First-principles data

[DFT-PBEsol] ordered Ta0.5Nb0.5N (P-6, #174): crystallographic density Dx = 11.14 g cm⁻³, average nearest-neighbour interatomic distance = 2.073 Å, unit-cell parameter a = 5.190 Å, lattice constant c = 5.785 Å, average nearest-neighbor distance at the 6-coordinate Nb site = 2.160 Å
[DFT-PBE] β-quartz GeO2 (P6222): crystallographic density Dx = 3.435 g cm⁻³, average nearest-neighbour interatomic distance = 1.752 Å, unit-cell parameter a = 5.427 Å, lattice constant c = 5.948 Å, average nearest-neighbor distance at the 4-coordinate Ge site = 1.752 Å; vs measured: GeO2 (phase not stated): density 4.25 g/cm³
[DFT-PBE] TaVO5 (Cmmm, #65): crystallographic density Dx = 4.212 g cm⁻³, average nearest-neighbour interatomic distance = 1.844 Å, unit-cell parameter a = 7.348 Å, b lattice parameter = 9.238 Å, lattice constant c = 7.245 Å, average nearest-neighbor distance at the 5-coordinate V site = 1.845 Å
[DFT-PBEsol] BaLaAlO4 (I4mm, #107): crystallographic density Dx = 6.540 g cm⁻³, average nearest-neighbour interatomic distance = 2.123 Å, unit-cell parameter a = 3.831 Å, lattice constant c = 12.71 Å, average nearest-neighbor distance at the 9-coordinate Ba site = 2.708 Å